Simulation summary

formula; case; theory; remark; result
Si(100)-(2×1), with one NH2 and one H on each dimer, and every NH2 on the same side of the row; reaction N-H* + Hf(MeCp)2Me(OMe) → N-Hf(MeCp)2Me* + MeOH (Hf(MeCp)2Me(OMe) = methoxo(methyl)bis(methylcyclopentadienyl)hafnium), 1.18 nm² cell; ωB97M-V//r2SCAN+rVV10; "r2SCAN+rVV10 missed its lab check on barriers; a lower path may exist"; transition-state energy relative to the separated reactants 0.22 eV
wz-CoO(0001) with 5.7 bridging OH nm⁻², as a model of the native oxide on cobalt; "reaction O-[C3H9Si]* + Ru(EtCp)2 → O-Ru(EtCp)* + [C3H9Si]EtCp (Ru(EtCp)2 = bis(ethylcyclopentadienyl)ruthenium) at a full inhibitor layer of (dimethylamino)trimethylsilane (bound by SiMe3(NMe2) + H* → SiC3H9* + C2H7N; 2.8 per nm²), 1.40 nm² cell"; HSE06-D3(BJ)//r2SCAN+rVV10; "not checked against measurements; from a constrained structure, not a true saddle"; "transition-state energy relative to the separated reactants 6.06 eV; ΔE‡ (from the adsorbed state) 6.71 eV"
clean Ru(0001); "reaction Ru(EtCp)2 → C14H17Ru* + H* (by C-H scission; Ru(EtCp)2 = bis(ethylcyclopentadienyl)ruthenium) at a full inhibitor layer of phenol (bound by phenol → C6H5O* + ½ H2; 2.5 per nm²), 1.57 nm² cell"; optB88-vdW//r2SCAN+rVV10; "not checked against measurements; the inhibitors move aside, over an unknown barrier"; "transition-state energy relative to the separated reactants 1.33 eV; ΔE‡ (from the adsorbed state) 2.44 eV; inhibitor-induced shift in transition-state energy (inhibited minus uninhibited surface, each at its best site) 3.00 eV; reaction energy before product desorption, relative to the separated reactants 0.63 eV"
H-terminated Si0.5Ge0.5(100)-(2×1) (one H per dimer atom); reaction MoF6 → MoF5* + F* (opening one of the surface's Si-Ge bonds), 1.22 nm² cell; r2SCAN+rVV10; "this method missed its lab check on barriers; a spin crossing wasn't calculated; from a constrained structure, not a true saddle; its electronic state is in doubt; one random arrangement of the alloy; the path was followed in a higher electronic state"; transition-state energy relative to the separated reactants 0.17 eV
clean Ta(110); reaction Ru(EtCp)2 → Ru(EtCp)* + EtCp* (Ru(EtCp)2 = bis(ethylcyclopentadienyl)ruthenium), 1.23 nm² cell; RPBE//r2SCAN+rVV10; "r2SCAN+rVV10 missed its lab check on barriers; a higher saddle may lie on the way"; transition-state energy relative to the separated reactants -0.93 eV
bare TiN(100) surface; "reaction CCTBA → Co2(CO)6* + C6H10* (CCTBA = dicobalt hexacarbonyl tert-butylacetylene) at a full inhibitor layer of butanethiol (bound by BuSH → C4H9S* + ½ H2; 5.6 per nm²), less one molecule per cell,, 1.78 nm² cell"; rev-vdW-DF2//r2SCAN+rVV10; "not checked against measurements; a surface atom is drawn up, over an unknown barrier; from a constrained structure, not a true saddle; the inhibitors move aside, over an unknown barrier; the reference layer relaxed to a lower form"; transition-state energy relative to the separated reactants 6.48 eV
amorphous Al2O3 with 7.2 OH per nm²; "reaction O-H* + MoO2Cl2 → O-MoO2Cl* + HCl at a full inhibitor layer of butylsilane (bound by SiH3(nBu) + H* → SiC4H11* + H2; 2.7 per nm²), less one molecule per cell,, 1.11 nm² cell"; ωB97M-V//r2SCAN+rVV10; "not checked against measurements; a higher saddle may lie on the way; an unconfirmed saddle; one patch of a glass that a learned potential made; the slab has a lower form"; "transition-state energy relative to the separated reactants -0.29 eV; ΔE‡ (from the adsorbed state) 0.44 eV"
W native oxide, modeled as a-WO3 with 4.1 OH/nm²; "reaction O-H* + MoO2Cl2 → O-MoO2Cl* + HCl at a full inhibitor layer of butylphosphonic acid (bound by BuPO3H2 + OH* → PC4H10O3* + H2O; 1.4 per nm²), less one molecule per cell,, 1.46 nm² cell"; HSE06-D3(BJ)//r2SCAN+rVV10; "not checked against measurements; a lower path may exist; from a constrained structure, not a true saddle; one patch of a glass that a learned potential made; the constraint may raise the top"; "transition-state energy relative to the separated reactants -0.09 eV; ΔE‡ (from the adsorbed state) 0.86 eV; inhibitor-induced shift in transition-state energy (inhibited minus uninhibited surface, each at its best site) 0.23 eV"
clean Cu(111); "reaction [C4H9S]* + SiH2(NEt2)2 → NEt2* + [C4H9S]SiH2(NEt2) (SiH2(NEt2)2 = bis(diethylamino)silane) at a full inhibitor layer of butanethiol (bound by BuSH → C4H9S* + ½ H2; 6.1 per nm²), less one molecule per cell,, 1.48 nm² cell"; r2SCAN+rVV10; "not checked against measurements; from a constrained structure, not a true saddle"; "transition-state energy relative to the separated reactants 3.02 eV; ΔE‡ (from the adsorbed state) 3.70 eV"
clean Mo(110); "reaction [C6H6N]* + Si(OH)(OtBu)3 → OH* + [C6H6N]Si(OtBu)3* (Si(OH)(OtBu)3 = tris(tert-butoxy)(hydroxy)silane) at a full inhibitor layer of aniline (bound by aniline → C6H6N* + ½ H2; 2.6 per nm²), less one molecule per cell,, 1.54 nm² cell"; optB88-vdW//r2SCAN+rVV10; not checked against measurements; "transition-state energy relative to the separated reactants -0.13 eV; ΔE‡ (from the adsorbed state) 1.45 eV; reaction energy before product desorption, relative to the separated reactants -1.35 eV"
OH-terminated amorphous HfO2 (6.7 OH nm⁻²); "reaction O-H* + ZrCl4 → O-ZrCl3* + HCl at a full inhibitor layer of butanethiol (bound by BuSH + OH* → C4H9S* + H2O; 3.3 per nm²), 1.19 nm² cell"; r2SCAN+rVV10; "not checked against measurements; from a constrained structure, not a true saddle; one patch of a glass that a learned potential made"; "transition-state energy relative to the separated reactants -0.76 eV; ΔE‡ (from the adsorbed state) 0.80 eV; inhibitor-induced shift in transition-state energy (inhibited minus uninhibited surface, each at its best site) 0.91 eV"
clean W(110); "reaction [C8H17S]* + HfCp(NMe2)3 → NMe2* + [C8H17S]Hf(C5H5)(NMe2)2 (HfCp(NMe2)3 = (cyclopentadienyl)tris(dimethylamido)hafnium) at a full inhibitor layer of 1-octanethiol (bound by OctSH → C8H17S* + ½ H2; 6.1 per nm²), less one molecule per cell,, 1.48 nm² cell"; rev-vdW-DF2//r2SCAN+rVV10; "not checked against measurements; an inhibitor lifts off the surface, over an unknown barrier; from a constrained structure, not a true saddle"; "transition-state energy relative to the separated reactants 6.34 eV; ΔE‡ (from the adsorbed state) 6.87 eV"
OH-terminated amorphous SiO2 (4.1 OH nm⁻²); "reaction O-H* + CCTBA → O-Co2(CO)6(C6H10·H)* (CCTBA = dicobalt hexacarbonyl tert-butylacetylene) at a full inhibitor layer of (dimethylamino)trimethylsilane (bound by SiMe3(NMe2) + H* → SiC3H9* + C2H7N; 2.8 per nm²), 1.45 nm² cell"; HSE06-D3(BJ)//r2SCAN+rVV10; "not checked against measurements; a structure isn't fully relaxed; from a constrained structure, not a true saddle; one patch of a glass that a learned potential made; other bonds change too; the slab has a lower form"; "transition-state energy relative to the separated reactants 3.39 eV; ΔE‡ (from the adsorbed state) 4.07 eV; inhibitor-induced shift in transition-state energy (inhibited minus uninhibited surface, each at its best site) 3.24 eV"
amorphous Si3N4 surface with 4.3 NH2 nm⁻² and 4.3 NH nm⁻²; "reaction [C6H5O]* + MoCl5 → Cl* + [C6H5O]MoCl4 at a full inhibitor layer of phenol (bound by phenol → C6H5O* + H*; 1.7 per nm²), 1.16 nm² cell"; r2SCAN+rVV10; "not checked against measurements; from a constrained structure, not a true saddle; its edge-sharing tetrahedra may be unusually reactive; one patch of a glass that a learned potential made; the slab has a lower form"; "transition-state energy relative to the separated reactants 0.43 eV; ΔE‡ (from the adsorbed state) 2.01 eV"
bare CoSi2(111) slab with a Si-Co-Si top trilayer; "reaction Hf(NMe2)4 → Hf(NMe2)3* + NMe2* (Hf(NMe2)4 = tetrakis(dimethylamido)hafnium) at a full inhibitor layer of aniline (bound by aniline → C6H6N* + H*; 3.6 per nm²), less one molecule per cell,, 1.10 nm² cell"; optB88-vdW//r2SCAN+rVV10; "not checked against measurements; from a constrained structure, not a true saddle"; "transition-state energy relative to the separated reactants 1.60 eV; ΔE‡ (from the adsorbed state) 2.81 eV; inhibitor-induced shift in transition-state energy (inhibited minus uninhibited surface, each at its best site) 4.12 eV"
uncovered WC(0001) terminated by W; "reaction [C6H5N]H* + Hf(NMe2)4 → [C6H5N]Hf(NMe2)3* + HNMe2 (Hf(NMe2)4 = tetrakis(dimethylamido)hafnium) at a full inhibitor layer of aniline (bound by aniline → C6H6N* + ½ H2; 3.4 per nm²), 0.88 nm² cell"; r2SCAN+rVV10; "not checked against measurements; the layer has a lower form"; "transition-state energy relative to the separated reactants -0.49 eV; reaction energy before product desorption, relative to the separated reactants -1.47 eV; net reaction energy with reactants and products at infinite separation -0.75 eV"